{"formula": "Li4MnNp3Se8", "sg": "R-3m", "xc": "r2SCAN meta-GGA", "states at Fermi level with spin-orbit coupling [per eV per atom]": 0.17}
{"formula": "Bi12CaRh4", "sg": "Im-3", "xc": "r2SCAN+rVV10", "states at Fermi level with spin-orbit coupling [per eV per atom]": 0.37}
{"formula": "Nb2Ta6Ti", "sg": "P-3m1", "xc": "r2SCAN meta-GGA", "states at Fermi level with spin-orbit coupling [per eV per atom]": 1.27, "cohesive energy with spin-orbit coupling [eV/atom]": 6.92}
{"formula": "MnPaS4Tl2", "sg": "P2/m", "xc": "r2SCAN meta-GGA", "states at Fermi level with spin-orbit coupling [per eV per atom]": 0.30}
{"formula": "Rb3Ac2PaTe6", "sg": "C2/m", "xc": "r2SCAN+rVV10", "states at Fermi level with spin-orbit coupling [per eV per atom]": 0.54}
{"formula": "V2Pd9Bi", "sg": "P4/mmm", "xc": "r2SCAN meta-GGA", "states at Fermi level with spin-orbit coupling [per eV per atom]": 0.65}
{"formula": "Al2IrPtSn2Y3", "sg": "Amm2", "xc": "r2SCAN meta-GGA", "states at Fermi level with spin-orbit coupling [per eV per atom]": 0.40}
{"formula": "AcLaP2Pd2", "sg": "P-3m1", "xc": "r2SCAN meta-GGA", "states at Fermi level with spin-orbit coupling [per eV per atom]": 0.14}
{"formula": "Pt8Y", "sg": "I4/mmm", "xc": "r2SCAN meta-GGA", "states at Fermi level with spin-orbit coupling [per eV per atom]": 1.07, "cohesive energy with spin-orbit coupling [eV/atom]": 5.45}
{"formula": "Li2OSbY", "sg": "P4/mmm", "xc": "r2SCAN meta-GGA", "states at Fermi level with spin-orbit coupling [per eV per atom]": 0.009}
{"formula": "AsC2Hf4S", "sg": "P-6m2", "xc": "r2SCAN meta-GGA", "states at Fermi level with spin-orbit coupling [per eV per atom]": 0.31}
{"formula": "Au3Bi2Pd2", "sg": "P-1", "xc": "r2SCAN meta-GGA", "states at Fermi level with spin-orbit coupling [per eV per atom]": 0.42}